DFT results

According to PBE0-D3(BJ)//ωB97X-D3(BJ), the protonolysis reaction WBr3Cl2(g) + HCl(g) → WBr2Cl3(g) + HBr(g) (remark: the same calculation in ωB97M-V missed its lab check on transition metals' reaction enthalpies; strong spin-orbit coupling is left out) has a reaction enthalpy at 298 K of 3.8 kJ/mol. According to r²SCAN with semicore states, a Ga atom (bonded to 6 O at 1.84 to 2.12 Å) in a-InGaZnO (In:Ga:Zn = 1:4:1) (sample 8, generated by quenching, no defect introduced) (remark: such values missed their lab check; a learned potential made the glass) has a quadrupole coupling C_Q of ⁷¹Ga of -27.9 MHz. According to harmonic transition-state theory on r²SCAN+rVV10//rev-vdW-DF2, the reaction Ni(Me-amd)2* → Ni(CH3NC(CH3)NCH2)(Me-amd)* + H* on Al/Ni-terminated NiAl(110) precovered with 2.4 Me-amd per nm² (1.64 nm² cell, Me-amd: N,N'-dimethylacetamidinate) (remark: the same calculation in rev-vdW-DF2 missed its lab check on clean surfaces' barriers; an adsorbed state may be short-lived; may be too fast, as any rise to the separated fragments isn't counted) has a log10 of the forward rate constant in s⁻¹ (200 °C) of 2.6, a log10 of the forward rate constant in s⁻¹ (300 °C) of 4.3 and a log10 of the forward rate constant in s⁻¹ (400 °C) of 5.6. According to r²SCAN ΔSCF on r²SCAN+rVV10 geometries, an N atom (bonded to 2 H and N; accepting an H bond from N, donating an H bond to O) of intact adsorbed N2H4 on aminated monoclinic HfO2(001) slab with 3.8 NH2 and 3.8 OH per nm², both in bridge sites (adsorbate coverage of 0.95 per nm²) (remark: not checked against measurements; the surface is metastable, as it has a lower form) has a core-level N 1s binding-energy shift (relative to N bonded to 2 H and N in gaseous N2H4) of -0.95 eV, an initial-state part of the N 1s shift (relative to N bonded to 2 H and N in gaseous N2H4) of 0.65 eV and a final-state (screening) part of the N 1s shift (relative to N bonded to 2 H and N in gaseous N2H4) of -1.60 eV. According to DD-PBE0 on HSE06 geometries, the complex formed by a substitutional Be impurity at the Ga site and a substitutional Fe impurity at the Ga site (BeGa–FeGa) in gallium nitride (charge 0, spin 3, about C1 symmetry, nucleus: Ga with 4 N at 1.93 to 1.95 Å, 3.16 Å from the atom with the most spin) (remark: a state with opposed spins is lower; not HSE06's ground state) has a quadrupole coupling eQVzz/h of ⁶⁹Ga of 13.0 MHz and a net spin on the atom (in its Voronoi cell) of 0.005 electrons. At the RPBE//r²SCAN+rVV10 level, the reaction H* + Br* → HBr(g) (recombinative desorption) at neighbouring atoms of two dimers in one row (Ge-H and Sn-Br) on otherwise H-terminated Ge(001)-(2×1) (2.56 nm² surface cell) (remark: r2SCAN+rVV10 missed its lab check on barriers; no saddle was found) shows an activation barrier of 1.64 eV and an overall barrier (largest rise from any state to a later one, desorption included) of 1.94 eV. According to one-shot HSE06 on r²SCAN+rVV10 orbitals and geometries, a freestanding (100)-oriented Hf0.5Zr0.5O2 thin film 6 cation layers thick, cut from the ferroelectric orthorhombic Pca2_1 phase (c-axis polar, Hf and Zr planes alternating, (1×2) cell, no adsorbates, 2 Sc substituted for Hf and 1 O vacancy in each 51 Å² cell, dopants in the cation layer just below the surface at the face of lower vacuum level before doping) (remark: the same calculation in r2SCAN+rVV10 missed its lab check; the doped film is only metastable; the doped film is only metastable with the dopants in the middle; includes a rearrangement of a face with the dopants in the middle) has a segregation energy from the film's middle (negative if favorable) of -0.098 eV per Sc. According to rev-vdW-DF2, SiH3CH3(ad) → SiH2CH3(ad) + H(ad) on Ni/Si-terminated NiSi(111) precovered with CO at 8.6 × 10¹⁴ cm⁻² (surface cell area 1.16 nm²) (remark: not checked against measurements; the surface itself rearranges; the layer rearranges into a higher form than its reference, and a lower one may exist) has a reaction energy (each species adsorbed separately) of -0.27 eV. According to r²SCAN+rVV10, the reaction O-Co(C5H5)* + HCOOH → O-Co(O2CH)* + CpH (co-reactant's ligand exchange; following O-H* + CoCp2 → O-Co(C5H5)* + CpH; the grafted Co is bonded to one O and one OH of the surface) on SiO2(101) surface (α-cristobalite) bearing 4.9 OH/nm² as single silanols (1.63 nm² surface cell) (remark: this method missed its lab check on barriers; a lower path may exist; a spin crossing wasn't calculated; its electronic state is in doubt; the reference surface isn't in its lowest form) has an activation barrier (from the adsorbed state) of 0.77 eV, a transition-state energy (relative to the separated reactants) of -0.31 eV and an overall barrier (largest rise from any state to a later one, desorption included) of 1.01 eV. At the HISS level, the complex formed by a substitutional P impurity at the C site and a C self-interstitial (P_C–C_i) in 4H-silicon carbide (at the k site of the C sublattice, magnetization 1 μB (charge state +2) and 0 μB (charge state +1), metastable geometry in charge state +1) (remark: the pair isn't bound at some charges; such barriers missed their lab check, and real ones can be far lower) shows a classical capture barrier from the configuration-coordinate curves (hole capture at charge +1) of 0.32 eV and a Marcus capture barrier (hole capture at charge +1) of 0.42 eV. According to rev-vdW-DF2, an ordered monolayer of the phosphonic acid C11H25O3P (R-PO(OH)2 → RPO3H* + ½ H2, R = undecyl) on bare (111)-oriented rhodium surface (3.22 molecules per square nanometre, with 1 in the computational cell) (remark: this kind of calculation missed its lab check; such tilts were far too large) has a tilt of the tails from the surface normal of 53 degrees. At the rev-vdW-DF2 level, the reaction Ru(C6H6)(tmm)* → Ru(cyclo[CCHCHCHCHCH])(tmm)* + H* on Ru(0001) precovered with 7.5 CO per nm² (1.59 nm² cell, tmm: trimethylenemethane) (remark: this method missed its lab check on clean surfaces' barriers) shows an activation barrier from the adsorbed reactant of 0.92 eV and an energy of the transition state less that on the clean surface, both relative to the gas of 0.04 eV. According to DD-r²SCAN, a substitutional Mg impurity at the Ge site (MgGe) in α-quartz germanium dioxide (total magnetic moment 0 μB for q = 0 and 1 μB for q = -1, metastable configuration at q = 0) (remark: it has rearranged away from the named sites; a lower electronic state was found; such values missed their lab check) has a relaxation energy (charge 0, from the geometry of charge -1) of 3.03 eV. At the r²SCAN-D4/SMD//B3LYP-D4 level, the cleavage of the Si-H bond of SiH2(GeH3)-H (a cluster model of SiGe) by F⁻ with NH4⁺ in aqueous solution (with 3 extra water molecules treated explicitly, 1 mol L⁻¹ preassembled etchant, via an associative pathway) (remark: this method missed its lab check) shows a Gibbs energy of the reactant complex relative to the separated reactants (25 °C) of 33.5 kJ/mol, a Gibbs energy of the first transition state relative to the separated reactants (Si-F forms, 25 °C) of 67.3 kJ/mol, a Gibbs energy of the intermediate relative to the separated reactants (adduct, 25 °C) of 48.0 kJ/mol, a Gibbs energy of the second transition state relative to the separated reactants (Si-H breaks and H transfer, 25 °C) of 83.7 kJ/mol and a Gibbs energy of the product complex relative to the separated reactants (25 °C) of -20.2 kJ/mol. At the r²SCAN on HSE06 geometries level, a substitutional Mn impurity at the Ga site (MnGa) in monoclinic IGZO (P2/m) (Ga and Zn ordered in rows, charge -1, spin 5/2, about Cs symmetry, nucleus: In with 6 O at 2.17 to 2.23 Å, 3.66 Å from the atom with the most spin) (remark: the isotropic part lacks core polarization) shows an isotropic ¹¹⁵In hyperfine coupling a of 12.5 MHz and an axial ¹¹⁵In hyperfine coupling b (A∥ = a + 2b) of 0.43 MHz. According to LAK on r²SCAN geometries, a Ga atom (bonded to 4 O at 1.81 to 1.90 Å) in non-crystalline Ga2O3 (sample 6, generated by quenching, no defect introduced) (remark: such values missed their lab check; a learned potential made the glass) has a quadrupole coupling C_Q of ⁷¹Ga of -22.0 MHz. According to hybrid DFT (HSE06), an O atom (bonded to 3 Hf at 2.06 to 2.18 Å; 2.5 Å from the defect's centre; 0.8 Å into the amorphous HfO2 from the interface) at N on O's site with added H (charge 0; 0.9 Å into the amorphous In3GaZn2O8 from the interface) in a stack of amorphous HfO2 on amorphous In3GaZn2O8 (remark: one small model of the interface) has an intrinsic-atomic-orbital (IAO) charge of O (ground state) of -0.78 e. According to r²SCAN on HSE06 geometries, the complex formed by a substitutional N impurity at the O site and a substitutional N impurity at the O site (NO–NO) in cassiterite (tin dioxide) (charge +2, spin 1, about C1 symmetry, nucleus: Sn with 5 O at 2.00 to 2.06 Å and 1 N at 2.26 Å, 3.17 Å from the atom with the most spin) has a net spin on the atom (in its Voronoi cell) of 0.028 electrons. At the hybrid DFT (HSE06) level, the complex formed by a substitutional Ag impurity at the Zn site and a substitutional N impurity at the O site (AgZn–NO) in zinc oxide (charge 0, spin 1, about C1 symmetry, nucleus: O with 3 Zn at 1.95 to 1.96 Å and 1 Ag at 2.15 Å, 3.57 Å from the atom with the most spin) (remark: the ground state is unsure) shows a net p spin on the atom (in its PAW sphere) of 0.100 electrons. At the harmonic transition-state theory on RPBE//rev-vdW-DF2 level, the reaction IrCl(CO)3* → Ir(CO)3* + Cl* on Ir(111) precovered with 6.8 Cl per nm² (1.03 nm² cell) (remark: the barrier may be too high, as the path starts above the reactants' lowest state; the saddle has no imaginary mode on a rigid slab; may be too fast, as any rise to the separated fragments isn't counted; the reactant is unbound in this method, so this means little) shows a log10 of the forward rate constant in s⁻¹ (200 °C) of 5.4, a log10 of the forward rate constant in s⁻¹ (300 °C) of 6.7 and a log10 of the forward rate constant in s⁻¹ (400 °C) of 7.6. According to hybrid DFT (HSE06), an O atom (bonded to 2 Ga at 1.84 to 1.93 Å and 1 In at 2.16 Å; 1.5 Å from the defect's centre; 6.6 Å into the amorphous InGa3Zn2O8 from the interface) at an O vacancy (charge +2; 6.5 Å into the amorphous InGa3Zn2O8 from the interface) in a stack of amorphous Al2O3 on amorphous InGa3Zn2O8 (remark: one small model of the interface; includes a wider rearrangement of the stack; atoms move off their sites) has an intrinsic-atomic-orbital (IAO) charge of O (ground state) of -0.78 e. According to optB86b-vdW on r²SCAN geometries, vacancy-mediated Sn diffusion in cubic zirconium carbide (Fm-3m) (substituting for C, as a complex with a vacant C site) (remark: not checked against measurements; activation energies built on it missed their lab check) has a migration barrier (in all three dimensions) of 3.17 eV and a top of the highest hop in which the guest moves (above the lowest guest-vacancy pair) of 2.51 eV. According to DFT (PBEsol), C_i diffusion in theta-alumina (path: the lowest for long-range travel along one line, charge -2) (remark: not checked against measurements) has a lowest principal value of the saddle's elastic dipole less the ground state's orientation average (positive if it expands the crystal) of -12.5 eV, a middle principal value of the saddle's elastic dipole less the ground state's orientation average (positive if it expands the crystal) of -2.8 eV and a highest principal value of the saddle's elastic dipole less the ground state's orientation average (positive if it expands the crystal) of 3.4 eV. According to B3LYP-D4/C-PCM, the first transition state in the aqueous cleavage of the Si-Ge bond of SiH(OH)2-GeH3 (a cluster model of SiGe) by HF2⁻ with NH4⁺ (3 further explicit waters, etchant at 1 mol/L, its parts already together, associative path; at this point: Si-F forms) has a Si-Ge distance (bond to the leaving group) of 2.387 Å, a magnitude of the imaginary frequency of 120 cm-1, a Si-F distance (forming bond) of 2.192 Å and an angle between the forming bond and the bond to the leaving group of 82 degrees.